Calculated properties

crystal & space group & functional & result \\
\hline
Nb$_2$Mn$_3$Au & P6$_3$/mmc, hexagonal & r2SCAN meta-GGA & density of states N(E) averaged over approximately E$_F$ ± 0.4 eV 0.875 states/eV per atom; Voigt–Reuss–Hill shear modulus 98.44 GPa; Hill-averaged Young's modulus 260.1 GPa; stiffness matrix element C11 393.5 GPa; stiffness matrix element C12 163.2 GPa; stiffness matrix element C13 176.3 GPa \\
ordered Hf$_{0.75}$Zr$_{0.25}$Ru & C2/m, monoclinic & r2SCAN meta-GGA & density of states N(E) averaged over approximately E$_F$ ± 0.4 eV 0.253 states/eV per atom; relative energy vs. Pmmm ordering -0.061 meV/atom \\
Ni9AlSn2 & P4/mmm & r2SCAN meta-GGA & density of states N(E) averaged over approximately E$_F$ ± 0.4 eV 0.861 states/eV per atom \\
Zr$_2$Pt$_2$Te$_3$Se$_5$ & Pm, monoclinic & r2SCAN+rVV10 & density of states N(E) averaged over approximately E$_F$ ± 0.4 eV 0.184 states/eV per atom \\